Simulation summary

[DFT-PBEsol] cubic indium(I) selenide in Pn-3m, no. 224: atomic volume = 48 Å³ per atom
[MACE-MPA-0 (machine-learned potential)] cubic TiCo4Ir in F-43m, no. 216: K0 = 209 GPa
[DFT-PBEsol] rhombohedral InGa5BSb7 in R3m, no. 160: atomic volume = 28 Å³ per atom
[HSEsol] tetragonal PWO, +0.5% uniaxial strain along [001]: calculated band gap = 4.5 eV; vs expt.: unstrained PbWO4 (scheelite, I41/a): band gap = 3.9 eV